{"compound": "trigonal Al3 Co1 Pd2", "space_group": "#164", "method": "LDA (VWN)", "remark": "doubtful: it includes the strain energy of another functional's geometry", "energy of mixing from PdAl and CoAl in the Pm-3m structure [meV/atom]": 69.17}